{"formula": "HI* → H* + I* on Si-terminated tetragonal WSi2(112) with 14.5 preadsorbed O atoms per nm²", "case": "A = 1.24 nm²", "xc": "optB88-vdW//rev-vdW-DF2", "remark": "the same calculation in rev-vdW-DF2 missed its lab check on clean surfaces' barriers; the surface itself rearranges; the layer rearranges into a lower form than its reference; the layer has a lower arrangement that the search missed; the barrier may be too high, as the path starts above the reactants' lowest state; the layer rearranges into a higher form than its reference, and a lower one may exist; may include a further rebuilding of the surface", "ETS − E(separately adsorbed products) [eV]": 2.89}
{"formula": "elementary step CO2* → CO* + O* on CO-precovered Mo(321) (9.0 CO/nm²)", "case": "A = 1.11 nm²", "xc": "rev-vdW-DF2", "remark": "this method missed its lab check on clean surfaces' barriers; the surface itself rearranges; the layer rearranges into a lower form than its reference; the layer rearranges into a higher form than its reference, and a lower one may exist; the layer has a lower arrangement that the search missed; the barrier may be far too high, as the path may not begin at the reactant's lowest pose; the search may have missed a lower arrangement of the layer", "ETS − E(separately adsorbed products) [eV]": 1.49}